Computed values

With r2SCAN, we obtain for europium aluminum americium oxide (EuAl3AmO7) (space group Cmm2) a volume of 13 Å³/atom.
Calculations on Rb3Na(SeO3)2 (space group P-3m1) with r2SCAN yield a volume of 19 Å³/atom.